First-principles data

1. HfCuZn<sub>2</sub> (F-43m, #216): r²SCAN number of electrons in occupied 5d states per Hf atom 4.0, mean energy of the filled hafnium 5d states measured from the Fermi level -2.81 eV, number of electrons in occupied 3d states per Cu atom 9.7, mean energy of the filled copper 3d states measured from the Fermi level -3.83 eV, number of electrons in occupied 3d states per Zn atom 9.9, mean energy of the filled zinc 3d states measured from the Fermi level -7.91 eV
2. Sm<sub>3</sub>IrO<sub>7</sub> (Pm, #6): r²SCAN number of electrons in occupied 5d states per Sm atom 1.2, VBM-referenced center of mass of the occupied Sm 5d partial DOS -3.35 eV, number of electrons in occupied 5d states per Ir atom 6.3, VBM-referenced center of mass of the occupied Ir 5d partial DOS -4.35 eV, number of electrons in occupied 2p states per O atom 4.9, VBM-referenced center of mass of the occupied O 2p partial DOS -3.09 eV
3. K<sub>2</sub>F<sub>3</sub> (Imma, #74): r²SCAN number of electrons in occupied 3p states per K atom 6.0, VBM-referenced center of mass of the occupied K 3p partial DOS -10.03 eV, number of electrons in occupied 2p states per F atom 5.6, VBM-referenced center of mass of the occupied F 2p partial DOS -1.55 eV
4. Tl<sub>2</sub>NiPd<sub>3</sub>Se<sub>6</sub> (P-3m1, #164): r²SCAN number of electrons in occupied 6s states per Tl atom 1.8, VBM-referenced center of mass of the occupied Tl 6s partial DOS -5.23 eV, number of electrons in occupied 6p states per Tl atom 1.1, number of electrons in occupied 3d states per Ni atom 8.6, VBM-referenced center of mass of the occupied Ni 3d partial DOS -2.60 eV, number of electrons in occupied 4d states per Pd atom 9.0
5. Ba<sub>3</sub>In<sub>8</sub>Al<sub>3</sub> (C2/m, #12): r²SCAN number of electrons in occupied 5p states per Ba atom 5.9, mean energy of the filled barium 5p states measured from the Fermi level -13.82 eV, number of electrons in occupied 5s states per In atom 1.2, mean energy of the filled indium 5s states measured from the Fermi level -5.38 eV, number of electrons in occupied 5p states per In atom 2.2, mean energy of the filled indium 5p states measured from the Fermi level -2.75 eV
6. Fe2RhAl3 (P4/mmm): r²SCAN number of electrons in occupied 3d states per Fe atom 6.9, mean energy of the filled iron 3d states measured from the Fermi level -2.40 eV, number of electrons in occupied 4d states per Rh atom 8.5, mean energy of the filled rhodium 4d states measured from the Fermi level -3.29 eV, number of electrons in occupied 3p states per Al atom 2.3, mean energy of the filled aluminum 3p states measured from the Fermi level -4.20 eV
7. C<sub>6</sub>H<sub>8</sub>O<sub>4</sub> (P1, #1): r²SCAN+rVV10 number of electrons in occupied 2p states per C atom 2.5, VBM-referenced center of mass of the occupied C 2p partial DOS -4.95 eV, number of electrons in occupied 1s states per H atom 0.6, VBM-referenced center of mass of the occupied H 1s partial DOS -5.40 eV, number of electrons in occupied 2p states per O atom 4.6, VBM-referenced center of mass of the occupied O 2p partial DOS -3.54 eV
8. La<sub>2</sub>ScPd<sub>3</sub>Ge<sub>4</sub> (P-4m2, #115): r²SCAN number of electrons in occupied 4d states per Pd atom 9.2, mean energy of the filled palladium 4d states measured from the Fermi level -3.52 eV, number of electrons in occupied 4s states per Ge atom 1.4, mean energy of the filled germanium 4s states measured from the Fermi level -8.51 eV, number of electrons in occupied 4p states per Ge atom 2.9, mean energy of the filled germanium 4p states measured from the Fermi level -2.67 eV